Calculated properties

Within DFT-PBEsol, triclinic AlInBeTe3Se in P1, no. 1 is found to have a density ρ of 5.119 g cm⁻³, a ⟨d_NN⟩ of 2.414 Å, an a-axis lattice constant of 5.909 Å, a unit-cell parameter b of 5.919 Å, a unit-cell edge length c of 7.010 Å and an average distance between Se and its 3 nearest neighbours of 2.431 Å.
Within DFT (LDA), Ba2SrNa in Pmmm is found to have a volume per atom of 48 Å³/atom.
Within SevenNet-0 (machine-learned potential), monoclinic ScGa2AsS3 in Cm, no. 8 is found to have a bulk elastic modulus of 28 GPa.
tetragonal PdPt2Co in P4/mmm, no. 123 was studied in PBEsol+DMFT, where its highest long-lived on-site d-electron moment in the paramagnetic (PM) phase equals 1.457 Bohr magnetons, its max. d-shell μ_inst equals 1.864 Bohr magnetons and its quasiparticle mass renormalization equals 2.432.
Within DFT-PBEsol, cubic ordered BaHf0.5Zr0.5O3 in Fm-3m, no. 225 (at 10 GPa) (remark: without LO-TO splitting) is found to have a top zone-centre optical mode of 872 cm^-1.
Within DFT (r2SCAN), monoclinic SnCdCu2SeTe3 in Cm, no. 8 ([010] axis strained uniaxially by +3%) (remark: without LO-TO splitting) is found to have a top zone-centre optical mode of 202 cm^-1.
PtNi5Sn2 in I4/mmm was studied in DFT (r2SCAN), where its volume per atom equals 13 Å³/atom.
Within DFT-PBEsol, trigonal GeSi5 in P3m1, no. 156 (-0.75% (0001) biaxial strain) is found to have a theoretical bandgap of 0.4 eV.